r2SCAN gives ScSnTe (P4/nmm) ((001) biaxial strain, ε = +0.5%) a N(E) within ~0.2 eV of EF of 0.465 states/eV per atom, a total energy per atom referenced to zero strain of 0.679 meV/atom and an avg. in-plane stress (+ = tension) of 0.773 GPa.
HSE06 predicts that LaPd2Sb (R-3m) has a N(E) within ~0.2 eV of EF of 0.299 states/eV per atom and a mean Fermi velocity ⟨vF⟩ of 7.273 10⁵ m/s.